First-principles data

Ac2CoScO6 in Fm-3m, #225; PBEsol; net moment: 0.0 μB per atom
TlFe(PO4)2 in C2/m, #12; r²SCAN+U; net moment: 0.0 μB per atom
Na2MnCl4 in Pbam, #55; r²SCAN+rVV10; net moment: 0.0 μB per atom
Al7CrO10(OH)4 in P21, #4; r²SCAN+U (remark: the magnetic order is undecided); net moment: 0.1 μB per atom
Rb3W2F9 in R3m; r²SCAN+U; net moment: 0.0 μB per atom
(H3O)CoF3 in R3c, #161; r²SCAN; net moment: 0.0 μB per atom
Y3Mn3Te8 in R-3m, #166; PBE; net moment: 0.3 μB per atom
KLuAgTe4 in P4/nmm, #129; r²SCAN+rVV10; net moment: 0.0 μB per atom
Na2Hf2As2O in I4/mmm, #139; r²SCAN; net moment: 0.0 μB per atom
NiMn(OH)6 in P1, #1; r²SCAN+U+rVV10; net moment: 0.4 μB per atom
Mn3GaH in P4mm, #99; r²SCAN; net moment: 0.0 μB per atom
BiIn3Te6 in Pm; r²SCAN+rVV10; net moment: 0.0 μB per atom